Calculated properties

When the Ti(Mg)-V(O) associate in cubic magnesia (MgO) (Fm-3m) (charge -1, spin 3/2, about C4v symmetry, nucleus: Ti with 5 O at 2.23 to 2.36 Å, part of the defect and with the most spin) is calculated with HSE06 (remark: transition-metal guests' couplings missed their lab check; much of the isotropic part may be the PAW potential's error; the orbital term is left out, and may be large), the ⁴⁷Ti Fermi contact term a_iso is 19.0 MHz.
We ran HSE06 on the Ag(Ti) defect in tetragonal strontium titanium oxide (I4/mcm) (charge -1, spin 1, about C1 symmetry, nucleus: Ti with 6 O at 1.88 to 2.04 Å, 3.94 Å from the atom with the most spin) (remark: hardly checked against measurements for such a metal; some of the distortion may be the host's own) and found that its ⁴⁷Ti Fermi contact term a_iso is -5.22 MHz and its ⁴⁷Ti anisotropic hyperfine coupling b (A∥ = a + 2b) is -1.14 MHz.
When Cl on C's site next to Ti on Si's site in 4H-SiC (P63mc) (4H polytype, charge -1, spin 1, on the quasi-cubic site of C and the quasi-cubic site of Si, about Cs symmetry, nucleus: Ti with 4 C at 2.05 to 2.47 Å and 1 Cl at 2.37 Å, part of the defect and with the most spin) is calculated with r²SCAN on HSE06 geometries (remark: transition-metal guests' couplings missed their lab check; much of the isotropic part may be the PAW potential's error; the orbital term is left out, and may be large; in a test radical the isotropic part was over 25% off the all-electron value), the ⁴⁷Ti Fermi contact term a_iso is 13.7 MHz.
We ran r²SCAN on HSE06 geometries on the F(O)-Mg(Ti) associate in anatase titania (charge 0, spin 1/2, about C2v symmetry, nucleus: Ti with 6 O at 1.84 to 2.07 Å, 2.07 Å from the atom with the most spin, mean of 2 alike) (remark: this charge is never the stable one; in a test radical the isotropic part was over 25% off the all-electron value) and found that its ⁴⁷Ti Fermi contact term a_iso is 4.97 MHz and its ⁴⁷Ti anisotropic hyperfine coupling b (A∥ = a + 2b) is -0.23 MHz.
We ran PBEsol on HSE06 geometries on the Lu(Hf)-Ti(Hf) associate in monoclinic hafnium dioxide (P21/c) (charge +1, spin 1, about C1 symmetry, nucleus: Ti with 7 O at 1.82 to 2.22 Å, part of the defect, 2.08 Å from the atom with the most spin) (remark: transition-metal guests' couplings missed their lab check; much of the isotropic part may be the PAW potential's error; the orbital term is left out, and may be large) and found that its ⁴⁷Ti Fermi contact term a_iso is 1.27 MHz.
When the La(Zr)-Ti(Zr) associate in m-zirconium oxide (charge 0, spin 1/2, about C1 symmetry, nucleus: Ti with 6 O at 1.85 to 2.14 Å, part of the defect, 2.89 Å from the atom with the most spin) is calculated with PBEsol on HSE06 geometries (remark: transition-metal guests' couplings missed their lab check; a lower, rearranged state exists), the ⁴⁷Ti Fermi contact term a_iso is 1.43 MHz and the ⁴⁷Ti anisotropic hyperfine coupling b (A∥ = a + 2b) is -0.22 MHz.
We ran HSE06 on the Mg(Hf)-Ti(Hf) associate in HZO (HfZrO4) (Pc) (polar orthorhombic phase, Hf and Zr in alternate (001) planes, charge -1, spin 1/2, about C1 symmetry, nucleus: Ti with 7 O at 1.78 to 2.57 Å, part of the defect, 3.8 Å from the atom with the most spin) (remark: transition-metal guests' couplings missed their lab check; this charge is never the stable one) and found that its ⁴⁷Ti Fermi contact term a_iso is 0.18 MHz and its ⁴⁷Ti anisotropic hyperfine coupling b (A∥ = a + 2b) is -0.07 MHz.
We ran r²SCAN on HSE06 geometries on the Ti(Al)-Zn(Al) associate in wurtzite aluminum nitride (P63mc) (charge +1, spin 1/2, about Cs symmetry, nucleus: Ti with 4 N at 1.89 to 1.93 Å, part of the defect, 4.95 Å from the atom with the most spin) (remark: transition-metal guests' couplings missed their lab check; in a test radical the isotropic part was over 25% off the all-electron value) and found that its ⁴⁷Ti Fermi contact term a_iso is -2.61 MHz and its ⁴⁷Ti anisotropic hyperfine coupling b (A∥ = a + 2b) is -0.21 MHz.